{"compound": "amorphous HfO2 with 6.7×10¹⁴ OH/cm²", "system": "p-toluidine adsorbed, simulation cell cross-section 1.19 nm²", "method": "r2SCAN+rVV10", "remark": "one patch of a glass that a learned potential made", "shortest adsorbate–surface N–Hf distance (N of the adsorbate, Hf of the surface) [Å]": 2.46, "shortest adsorbate–surface H–O distance (H of the adsorbate, O of the surface) [Å]": 1.94, "total Bader charge of the adsorbed molecule [e]": 0.05}